Relaxed structures from a DFT study of interstitial O near the interface of amorphous HfO2 on amorphous InGaZnO4

They can include metastable forms and reference structures, such as a clean host or a free molecule. Learned potentials proposed many of the starting structures, and made any amorphous part.

A periodic cell (Ga20Hf40In20O161Zn20, charge +2), relaxed in r2SCAN:
261
Lattice="11 0 0 0 11 0 0 0 26.3517" pbc="T T T"
O 6.419 7.716 0.002
O 7.877 1.031 0.08
In 1.731 9.287 0.211
O 4.407 5.699 0.406
O 4.888 0.272 0.533
Ga 0.9 4.333 0.71
O 3.443 8.23 0.685
In 9.539 2.182 0.897
O 10.395 5.589 0.908
Zn 5.184 2.129 1.042
O 0.244 7.942 1.102
O 7.621 9.711 1.469
O 7.227 5.458 1.756
O 0.769 10.292 1.833
In 1.887 1.05 1.915
Zn 7.074 7.588 1.859
In 9.734 9.579 1.869
In 4.755 9.66 1.854
Zn 7.257 0.584 2.017
O 0.741 2.845 1.979
O 1.889 5.377 1.959
In 3.675 6.624 2.22
O 3.63 2.204 2.252
Ga 9.046 5.498 2.278
O 6.638 2.436 2.352
O 8.891 7.483 2.384
Ga 0.681 6.761 2.475
O 9.242 0.787 2.609
O 9.229 3.635 2.671
O 5.367 7.84 2.793
Zn 2.951 3.833 2.922
Zn 6.22 4.228 2.942
O 3.171 10.485 2.916
O 1.993 7.838 3.142
O 5.861 10.914 3.362
O 4.531 4.928 3.458
Ga 1.564 9.616 3.604
Zn 4.226 0.988 3.745
O 10.495 5.904 3.652
In 0.122 3.819 3.811
Zn 8.125 2.463 3.877
O 10.399 9.314 3.942
O 1.198 0.666 4.102
In 10.181 0.403 4.607
O 2.004 4.05 4.607
O 7.671 6.043 4.563
In 9.174 7.624 4.564
In 5.794 7.25 4.798
Ga 6.833 10.428 4.83
O 3.69 6.858 4.943
O 7.322 8.708 4.931
O 6.744 3.32 5.034
O 8.153 0.737 5.214
O 10.183 2.651 5.218
O 3.729 1.764 5.421
O 2.049 9.457 5.457
In 3.656 4.849 5.576
Ga 7.26 4.853 5.907
In 2.006 0.647 6.096
Zn 5.409 2.206 6.094
Ga 2.998 8.036 6.129
O 5.968 0.111 6.324
O 5.634 5.64 6.337
O 9.926 7.545 6.512
O 10.944 10.765 6.505
O 4.772 8.49 6.711
Zn 0.402 8.826 6.798
Ga 10.621 3.081 6.962
Ga 7.727 1.001 7.09
O 8.335 4.909 7.405
O 1.839 7.452 7.413
O 0.069 4.789 7.453
Ga 4.872 10.165 7.473
O 0.986 1.945 7.615
O 3.287 4.521 7.598
Ga 9.756 6.117 7.615
O 6.443 2.26 7.723
O 3.137 10.743 7.71
O 9.171 2.188 7.771
Zn 5.537 6.981 7.76
Zn 1.739 5.631 8.106
O 8.441 10.608 8.06
In 10.386 0.411 8.445
O 7.199 7.274 8.689
O 0.583 9.552 8.841
In 7.795 3.484 8.936
O 5.735 10.423 9.062
Zn 2.012 2.291 9.168
Ga 4.191 4.543 9.287
O 4.515 6.453 9.3
In 7.573 9.192 9.259
Ga 2.362 10.014 9.253
Zn 5.498 1.424 9.439
O 10.247 6.697 9.352
O 3.929 2.679 9.554
O 6.092 4.479 10.025
O 3.627 8.913 9.991
O 2.394 5.415 10.122
Ga 10.891 8.356 10.087
O 2.143 0.478 10.291
O 7.168 1.96 10.283
O 10.092 0.957 10.408
O 8.992 3.987 10.608
In 6.338 6.593 10.564
Ga 3.143 7.155 10.553
O 9.264 9.063 10.611
Ga 9.621 5.708 10.797
O 1.349 2.775 10.951
Ga 4.932 9.858 11.025
O 1.388 7.917 11.085
O 6.476 8.767 11.09
O 5.048 0.687 11.287
In 8.32 0.654 11.365
Zn 0.639 0.605 11.562
In 3.369 1.856 11.578
Ga 1.7 4.43 11.649
O 8.178 6.458 11.639
Zn 6.775 3.357 11.712
O 10.988 5.22 11.917
O 4.546 6.792 11.924
O 3.502 3.94 12.129
In 9.862 3.235 12.452
In 8.588 8.46 12.567
O 0.25 9.942 12.555
O 4.287 9.51 12.761
O 7.928 2.173 12.886
Ga 4.466 5.238 12.894
Ga 1.039 8.325 12.968
O 8.046 10.505 13.022
O 10.771 1.551 13.186
O 6.196 4.551 13.151
O 2.637 1.006 13.32
O 2.003 6.684 13.444
O 10.378 7.484 13.377
Zn 5.507 8.249 13.401
O 1.17 3.915 13.585
Zn 7.76 5.812 13.734
O 7.199 7.644 13.854
O 9.372 4.603 13.994
Zn 10.274 10.718 13.96
Hf 0.211 5.719 14.135
Zn 3.262 10.316 14.147
Hf 1.421 2.118 14.455
Hf 7.419 0.967 14.614
O 4.246 5.493 14.725
O 1.858 8.858 14.714
O 5.652 2.25 15.04
O 4.716 8.202 15.241
Hf 2.984 7.113 15.254
Hf 5.676 4.226 15.384
O 8.967 10.878 15.385
O 0.67 0.31 15.511
O 8.422 2.354 15.721
O 7.333 5.224 15.707
O 6.087 10.826 15.71
O 2.874 2.605 15.83
O 1.636 5.644 15.824
O 0.082 2.79 15.915
O 10.188 6.013 15.918
O 3.361 10.711 16.054
Hf 9.19 4.257 16.195
Hf 4.513 1.258 16.492
Hf 10.001 1.151 16.57
Hf 5.827 9.03 16.724
Hf 1.299 9.723 16.699
O 7.501 8.042 16.911
O 2.398 7.848 17.111
O 10.802 8.253 17.122
O 5.374 4.243 17.316
Hf 0.598 6.404 17.444
Hf 1.763 3.347 17.46
O 10.88 4.325 17.642
O 5.058 7.381 17.836
O 10.472 10.595 17.82
O 5.833 1.434 18.024
O 8.303 4.598 17.967
Hf 6.769 6.09 18.09
Hf 9.035 8.747 18.119
O 3.468 2.261 18.245
O 9.333 1.982 18.301
O 2.247 10.239 18.336
O 2.114 5.13 18.539
O 5.117 9.877 18.505
O 1.026 1.962 18.631
O 7.96 10.399 18.555
Hf 3.536 8.477 18.983
Hf 5.218 3.197 19.125
O 8.119 7.157 19.163
Hf 9.825 3.78 19.304
O 10.582 6.088 19.314
Hf 9.651 0.425 19.629
Hf 2.547 0.826 19.649
Hf 6.305 0.214 19.738
O 5.838 5.285 19.659
O 1.655 7.741 19.652
O 9.958 8.883 19.965
O 6.83 2.467 20.153
O 4.548 1.238 20.352
Hf 1.389 5.737 20.362
O 0.494 0.155 20.587
O 8.626 4.76 20.555
O 4.273 7.574 20.632
O 2.99 9.903 20.59
O 4.157 3.811 20.749
O 0.44 3.999 20.705
O 9.655 2.207 20.786
O 8.102 0.154 20.918
Hf 9.255 6.675 20.892
Hf 0.788 9.101 20.994
O 2.268 1.966 21.358
O 5.983 9.892 21.433
Hf 4.68 5.686 21.535
Hf 7.54 3.484 21.725
O 0.163 6.987 21.737
O 7.867 7.782 21.83
Hf 0.379 2.216 21.851
O 2.567 5.925 21.963
Hf 4.158 9.211 22.232
Hf 4.113 2.296 22.284
O 6.511 5.171 22.26
Hf 7.929 9.736 22.356
O 10.079 9.522 22.533
O 2.058 8.662 22.552
O 4.07 0.205 22.816
O 6.137 2.39 22.877
O 8.96 5.65 22.872
O 5.095 7.385 23.112
O 4.125 4.25 23.158
O 8.641 2.901 23.323
O 0.642 0.784 23.423
Hf 1.519 6.945 23.423
O 0.36 3.361 23.503
Hf 7.254 6.697 23.544
O 8.533 0.05 24.017
O 7.321 8.73 24.09
O 3.251 2.087 24.269
Hf 10.462 10.386 24.323
Hf 9.664 4.402 24.366
O 3.805 9.247 24.468
Hf 7.204 2.058 24.641
O 0.105 5.986 24.599
O 6.1 0.296 24.665
O 2.958 6.304 24.682
O 5.833 5.688 24.806
O 0.637 8.58 24.848
Hf 4.074 0.215 24.875
Hf 1.176 2.056 24.989
Hf 4.011 4.305 25.116
O 8.489 6.275 25.275
Hf 4.545 7.396 25.269
O 5.557 3.028 25.703
O 8.218 3.601 25.697
Hf 7.473 10.053 25.691
O 10.734 0.821 25.872
O 10.747 3.358 25.923
Hf 10.177 7.231 25.866
O 9.4 9.228 25.905
O 2.273 3.659 25.997
O 2.293 0.365 26.066
O 5.732 9.003 26.247
Zn 6.917 4.971 26.27

A periodic cell (Ga20Hf40In20O161Zn20, charge -1, net moment 1 μB), relaxed in r2SCAN:
261
Lattice="11 0 0 0 11 0 0 0 26.3517" pbc="T T T"
O 7.912 1.09 0.049
Zn 6.996 5.158 0.028
O 5.929 8.588 0.105
In 1.661 9.313 0.229
O 8.232 6.95 0.305
O 4.383 5.755 0.446
O 5.063 0.203 0.519
Ga 0.865 4.33 0.699
O 3.372 8.263 0.663
In 9.598 2.124 0.928
Zn 5.179 2.099 1.029
O 10.425 5.594 0.963
O 0.133 7.98 1.133
O 7.678 9.77 1.481
Zn 7.021 7.678 1.659
In 4.771 9.593 1.778
In 1.89 1.031 1.91
O 7.117 5.38 1.95
In 9.704 9.519 1.928
O 0.722 10.307 1.859
Zn 7.233 0.578 2.015
O 0.714 2.813 1.956
O 1.861 5.337 1.997
O 3.619 2.183 2.244
In 3.633 6.614 2.228
Ga 8.956 5.573 2.285
O 6.555 2.356 2.427
Ga 0.619 6.73 2.447
O 9.218 3.664 2.646
O 8.773 7.53 2.605
O 9.231 0.844 2.675
O 5.36 7.785 2.782
Zn 2.908 3.79 2.948
O 3.167 10.441 2.865
Zn 6.148 4.137 3.031
O 1.944 7.808 3.126
O 5.842 10.815 3.389
O 4.464 4.883 3.517
Ga 1.559 9.599 3.599
Zn 4.247 0.931 3.707
O 10.47 5.916 3.686
Zn 8.134 2.445 3.817
In 0.078 3.847 3.778
O 10.423 9.331 4.002
O 1.219 0.664 4.107
In 10.195 0.419 4.617
O 1.95 4.004 4.641
O 7.696 6.038 4.693
In 5.83 7.185 4.742
In 9.16 7.64 4.657
Ga 6.826 10.398 4.853
O 6.773 3.292 5.039
O 3.703 6.861 4.961
O 7.291 8.686 5.079
O 8.163 0.697 5.242
O 10.192 2.656 5.217
O 3.749 1.743 5.386
O 2.065 9.455 5.457
In 3.619 4.841 5.573
Ga 7.246 4.81 5.957
In 2.025 0.663 6.083
Zn 5.427 2.185 6.067
Ga 3.019 8.043 6.139
O 5.965 0.126 6.338
O 5.607 5.586 6.361
O 10.97 10.784 6.524
O 9.94 7.577 6.583
O 4.759 8.502 6.75
Zn 0.429 8.85 6.801
Ga 10.642 3.093 6.948
Ga 7.737 1.007 7.088
O 8.334 4.913 7.449
O 1.851 7.466 7.427
O 0.065 4.802 7.465
Ga 4.872 10.177 7.481
O 1.006 1.965 7.615
O 3.252 4.499 7.598
Ga 9.749 6.124 7.641
O 6.467 2.283 7.707
Zn 5.562 6.986 7.723
O 3.138 10.767 7.717
O 9.197 2.196 7.773
Zn 1.737 5.644 8.108
O 8.455 10.635 8.093
In 10.403 0.435 8.453
O 7.209 7.281 8.684
In 7.808 3.477 8.945
O 0.594 9.573 8.86
O 5.746 10.437 9.056
Zn 2.035 2.311 9.162
Ga 4.205 4.55 9.258
O 4.516 6.457 9.257
In 7.558 9.206 9.251
Ga 2.38 10.023 9.259
Zn 5.503 1.413 9.439
O 10.262 6.709 9.368
O 3.942 2.691 9.558
O 6.097 4.485 10.011
O 3.645 8.924 9.995
O 2.405 5.416 10.116
Ga 10.895 8.374 10.097
O 2.162 0.49 10.295
O 7.181 1.964 10.281
O 10.097 0.966 10.424
In 6.33 6.601 10.549
Ga 3.158 7.16 10.535
O 9.042 3.984 10.589
O 9.262 9.072 10.612
Ga 9.64 5.709 10.8
O 1.34 2.777 10.943
O 1.403 7.923 11.074
O 6.482 8.776 11.078
Ga 4.925 9.86 11.095
O 5.07 0.688 11.316
In 8.313 0.637 11.356
Zn 0.659 0.622 11.563
In 3.394 1.849 11.577
Ga 1.713 4.427 11.636
O 8.179 6.445 11.62
Zn 6.745 3.317 11.707
O 0.019 5.237 11.906
O 4.544 6.76 11.875
O 3.493 3.924 12.145
In 9.88 3.215 12.421
O 0.274 9.948 12.54
In 8.574 8.454 12.557
O 4.228 9.427 12.771
O 7.941 2.161 12.877
Ga 4.461 5.24 12.879
Ga 1.065 8.332 12.958
O 8.018 10.495 13.013
O 6.176 4.522 13.115
O 10.791 1.553 13.192
O 2.646 1.011 13.32
O 10.392 7.493 13.346
O 2.021 6.694 13.435
Zn 5.513 8.26 13.475
O 1.179 3.915 13.582
Zn 7.75 5.781 13.675
O 7.206 7.618 13.833
O 9.396 4.6 13.943
Zn 10.312 10.715 13.959
Hf 0.23 5.726 14.11
Zn 3.292 10.323 14.158
Hf 1.444 2.128 14.464
Hf 7.42 0.953 14.605
O 4.263 5.524 14.707
O 1.85 8.861 14.723
O 5.654 2.244 15.038
Hf 2.99 7.138 15.26
O 4.701 8.231 15.306
Hf 5.663 4.222 15.381
O 8.982 10.87 15.358
O 0.681 0.315 15.498
O 7.341 5.178 15.601
O 8.433 2.342 15.697
O 6.098 10.824 15.714
O 2.89 2.634 15.836
O 1.65 5.654 15.812
O 0.092 2.787 15.911
O 10.199 6.016 15.88
Hf 9.19 4.263 16.139
O 3.355 10.744 16.054
Hf 4.534 1.268 16.519
Hf 10.002 1.152 16.553
Hf 1.295 9.735 16.711
Hf 5.838 9.034 16.771
O 7.506 8.027 16.901
O 2.391 7.854 17.123
O 10.795 8.255 17.102
O 5.393 4.237 17.312
Hf 0.592 6.408 17.426
Hf 1.769 3.357 17.476
O 10.879 4.335 17.625
O 10.489 10.603 17.783
O 8.291 4.606 17.87
O 5.078 7.391 17.877
O 5.857 1.453 18.031
Hf 6.731 6.091 18.137
Hf 9.029 8.74 18.114
O 9.312 1.941 18.287
O 3.47 2.268 18.254
O 2.241 10.262 18.339
O 2.099 5.146 18.543
O 5.095 9.903 18.515
O 7.942 10.384 18.521
O 1.016 1.991 18.648
Hf 3.528 8.488 19.001
Hf 5.231 3.193 19.163
O 8.101 7.179 19.183
Hf 9.806 3.726 19.251
O 10.565 6.145 19.276
Hf 9.672 0.375 19.635
Hf 6.309 0.231 19.747
Hf 2.561 0.837 19.675
O 5.778 5.287 19.653
O 1.638 7.767 19.671
O 9.977 9.033 19.916
O 6.838 2.479 20.187
O 4.558 1.25 20.359
O 8.509 4.716 20.351
Hf 1.358 5.77 20.368
O 0.522 0.178 20.597
O 4.232 7.56 20.624
O 3 9.921 20.601
O 0.372 4.039 20.679
O 9.656 2.194 20.773
O 4.138 3.798 20.778
O 8.108 0.134 20.904
Hf 9.245 6.557 20.86
Hf 0.764 9.118 21.041
O 2.274 1.997 21.362
O 5.996 9.872 21.421
Hf 4.617 5.679 21.552
O 0.122 6.993 21.73
Hf 0.383 2.223 21.85
Hf 7.625 3.499 21.772
O 7.986 7.77 21.841
O 2.514 5.896 21.98
O 6.473 5.155 22.212
Hf 4.166 9.225 22.243
Hf 4.133 2.317 22.329
Hf 7.926 9.738 22.373
O 10.115 9.528 22.517
O 8.959 5.322 22.613
O 2.071 8.653 22.571
O 4.072 0.216 22.825
O 6.157 2.447 22.874
O 5.068 7.346 23.038
O 4.146 4.284 23.228
O 0.616 0.806 23.414
O 8.691 2.775 23.358
Hf 7.133 6.692 23.412
O 0.423 3.374 23.485
Hf 1.505 6.941 23.475
O 8.507 10.982 23.981
O 7.173 8.713 24.071
O 3.23 2.07 24.265
Hf 9.677 4.379 24.316
Hf 10.41 10.394 24.343
O 3.942 9.266 24.467
O 6.123 0.33 24.627
O 0.122 5.956 24.628
Hf 7.191 2.111 24.687
O 8.646 6.276 24.721
O 2.969 6.361 24.689
Hf 4.118 0.237 24.887
O 5.926 5.896 24.926
O 0.621 8.597 24.856
Hf 1.195 2.05 24.971
Hf 4.008 4.396 25.199
Hf 4.586 7.464 25.33
O 8.149 3.766 25.613
O 5.501 3.038 25.707
Hf 7.338 9.999 25.718
O 9.353 9.294 25.84
O 10.799 0.793 25.885
O 10.713 3.328 25.902
Hf 10.083 7.256 25.864
O 2.258 3.691 25.987
O 2.356 0.363 26.105

A periodic cell (Ga20Hf40In20O161Zn20), relaxed in r2SCAN:
261
Lattice="11 0 0 0 11 0 0 0 26.3517" pbc="T T T"
Zn 6.717 4.81 0.01
O 8.266 6.842 0.01
O 7.922 1.113 0.056
O 5.983 8.509 0.127
In 1.737 9.351 0.251
O 4.402 5.706 0.43
O 5.152 0.145 0.496
Ga 0.859 4.328 0.716
O 3.413 8.245 0.667
In 9.623 2.106 0.948
O 10.44 5.608 0.914
Zn 5.216 2.06 1.022
O 0.217 7.982 1.158
O 7.673 9.791 1.495
Zn 6.976 7.502 1.581
O 7.126 5.368 1.821
In 4.834 9.568 1.804
In 1.897 1.04 1.934
In 9.701 9.531 1.907
O 0.735 10.31 1.858
Zn 7.259 0.595 2.049
O 0.713 2.812 1.962
O 1.867 5.332 2.004
O 3.644 2.169 2.228
Ga 8.975 5.529 2.207
In 3.651 6.588 2.215
O 6.59 2.383 2.411
O 8.753 7.469 2.441
Ga 0.662 6.738 2.487
O 9.228 3.664 2.629
O 9.253 0.843 2.684
O 5.362 7.746 2.785
O 3.194 10.434 2.837
Zn 2.948 3.777 2.948
Zn 6.193 4.165 3.042
O 1.988 7.81 3.143
O 5.853 10.823 3.397
O 4.49 4.882 3.515
Ga 1.601 9.6 3.593
Zn 4.254 0.923 3.712
O 10.464 5.92 3.658
Zn 8.161 2.442 3.848
In 0.087 3.849 3.789
O 10.377 9.294 3.962
O 1.226 0.635 4.106
In 10.197 0.381 4.619
O 1.967 3.99 4.623
O 7.66 6.003 4.619
In 9.128 7.599 4.567
In 5.8 7.181 4.76
Ga 6.834 10.382 4.859
O 6.776 3.285 5.032
O 3.683 6.836 4.978
O 7.291 8.66 5.034
O 8.167 0.683 5.242
O 10.181 2.646 5.203
O 3.747 1.734 5.384
O 2.069 9.446 5.45
In 3.622 4.824 5.585
Ga 7.248 4.81 5.942
In 2.026 0.643 6.093
Zn 5.427 2.172 6.069
Ga 3.004 8.029 6.149
O 5.967 0.105 6.339
O 5.613 5.583 6.361
O 9.922 7.539 6.512
O 10.967 10.758 6.516
O 4.756 8.485 6.743
Zn 0.397 8.818 6.788
Ga 10.632 3.075 6.944
Ga 7.733 0.992 7.092
O 0.065 4.786 7.445
O 8.334 4.904 7.43
O 1.825 7.454 7.425
Ga 4.871 10.159 7.485
O 0.998 1.946 7.609
O 3.248 4.494 7.605
Ga 9.753 6.114 7.612
O 6.463 2.271 7.703
Zn 5.552 6.972 7.737
O 3.137 10.747 7.717
O 9.191 2.182 7.77
Zn 1.727 5.633 8.117
O 8.453 10.613 8.084
In 10.397 0.415 8.451
O 7.198 7.274 8.692
O 0.586 9.557 8.85
In 7.801 3.471 8.938
O 5.742 10.427 9.06
Zn 2.021 2.297 9.166
Ga 4.192 4.54 9.272
O 4.506 6.445 9.269
O 10.256 6.694 9.348
In 7.554 9.198 9.26
Ga 2.369 10.01 9.26
Zn 5.495 1.406 9.444
O 3.932 2.682 9.559
O 6.091 4.477 10.024
O 3.637 8.912 9.992
O 2.391 5.41 10.125
Ga 10.89 8.357 10.087
O 2.149 0.48 10.292
O 7.173 1.961 10.277
O 10.091 0.952 10.418
Ga 3.148 7.153 10.545
O 9.021 3.979 10.594
In 6.325 6.596 10.558
O 9.261 9.055 10.611
Ga 9.626 5.704 10.79
O 1.337 2.769 10.95
O 1.39 7.917 11.078
O 6.478 8.775 11.091
Ga 4.915 9.855 11.092
O 5.061 0.682 11.318
In 8.307 0.646 11.356
Zn 0.646 0.619 11.566
In 3.385 1.843 11.578
Ga 1.698 4.421 11.648
O 8.174 6.442 11.626
Zn 6.748 3.335 11.704
O 10.994 5.227 11.915
O 4.54 6.754 11.887
O 3.487 3.92 12.15
In 9.858 3.229 12.443
In 8.565 8.449 12.555
O 0.268 9.952 12.556
O 4.21 9.419 12.765
O 7.922 2.167 12.881
Ga 4.458 5.231 12.886
Ga 1.049 8.331 12.963
O 8.054 10.503 13.022
O 6.184 4.532 13.143
O 10.766 1.556 13.198
O 2.631 1.01 13.323
O 2.003 6.691 13.441
O 10.379 7.491 13.362
Zn 5.497 8.243 13.454
O 1.162 3.917 13.59
Zn 7.753 5.795 13.714
O 7.197 7.624 13.842
Zn 10.264 10.715 13.948
O 9.373 4.602 13.982
Hf 0.211 5.728 14.124
Zn 3.278 10.319 14.148
Hf 1.422 2.122 14.46
Hf 7.412 0.968 14.61
O 4.249 5.514 14.715
O 1.841 8.858 14.73
O 5.645 2.252 15.04
Hf 2.981 7.134 15.257
O 4.695 8.221 15.294
Hf 5.665 4.229 15.379
O 8.96 10.878 15.38
O 0.664 0.316 15.51
O 8.419 2.357 15.706
O 7.329 5.213 15.687
O 6.083 10.833 15.71
O 2.87 2.619 15.837
O 1.636 5.657 15.82
O 0.079 2.793 15.922
O 10.184 6.018 15.907
O 3.349 10.733 16.051
Hf 9.184 4.263 16.187
Hf 4.519 1.268 16.508
Hf 9.992 1.155 16.56
Hf 5.828 9.039 16.747
Hf 1.301 9.738 16.703
O 7.511 8.062 16.898
O 2.394 7.855 17.125
O 10.798 8.264 17.114
O 5.358 4.239 17.306
Hf 0.592 6.416 17.433
Hf 1.759 3.353 17.472
O 10.88 4.341 17.638
O 10.473 10.606 17.815
O 5.08 7.397 17.872
O 5.846 1.459 18.024
O 8.299 4.603 17.951
Hf 6.739 6.099 18.103
Hf 9.032 8.756 18.115
O 9.323 1.987 18.284
O 3.461 2.267 18.252
O 2.244 10.266 18.34
O 2.106 5.144 18.544
O 5.101 9.908 18.51
O 7.958 10.406 18.552
O 1.017 1.987 18.658
Hf 3.536 8.494 18.986
Hf 5.211 3.203 19.134
O 8.108 7.172 19.157
Hf 9.821 3.787 19.291
O 10.578 6.121 19.302
Hf 9.656 0.432 19.625
O 5.809 5.281 19.643
Hf 6.3 0.237 19.733
Hf 2.553 0.842 19.669
O 1.65 7.77 19.67
O 9.969 8.897 19.959
O 6.838 2.499 20.156
O 4.556 1.266 20.362
Hf 1.371 5.765 20.361
O 8.625 4.786 20.525
O 0.493 0.164 20.599
O 4.248 7.579 20.618
O 2.99 9.926 20.602
O 9.675 2.213 20.746
O 0.419 4.031 20.715
O 4.135 3.813 20.761
O 8.102 0.171 20.914
Hf 9.255 6.706 20.877
Hf 0.78 9.115 21.024
O 2.267 1.983 21.379
O 5.975 9.922 21.431
Hf 4.639 5.696 21.524
Hf 7.557 3.514 21.721
O 0.153 7.014 21.741
O 7.887 7.852 21.799
Hf 0.376 2.23 21.858
O 2.538 5.918 21.972
O 6.478 5.181 22.209
Hf 4.167 9.238 22.238
Hf 4.128 2.327 22.313
Hf 7.899 9.792 22.389
O 2.074 8.678 22.582
O 10.069 9.539 22.555
O 4.041 0.232 22.839
O 8.915 5.628 22.84
O 6.169 2.436 22.879
O 5.071 7.374 23.035
O 8.752 2.841 23.232
O 4.152 4.287 23.195
O 0.623 0.817 23.435
Hf 7.131 6.738 23.419
Hf 1.538 6.952 23.443
O 0.429 3.392 23.502
O 8.517 0.108 24.003
O 7.21 8.761 24.097
O 3.275 2.126 24.299
Hf 9.701 4.393 24.293
Hf 10.41 10.417 24.355
O 3.967 9.27 24.488
O 6.133 0.338 24.602
Hf 7.322 2.036 24.591
O 0.108 6.01 24.59
O 2.972 6.336 24.69
Hf 4.137 0.245 24.881
O 5.943 5.907 24.904
O 0.663 8.641 24.889
Hf 1.202 2.059 24.991
O 8.563 6.408 24.973
Hf 3.967 4.356 25.158
Hf 4.591 7.439 25.326
O 8.153 3.753 25.495
O 5.546 3.106 25.759
Hf 7.312 10.023 25.766
O 10.823 0.797 25.908
O 10.699 3.334 25.907
Hf 10.234 7.318 25.883
O 9.359 9.305 25.863
O 2.233 3.697 25.99
O 2.393 0.396 26.116
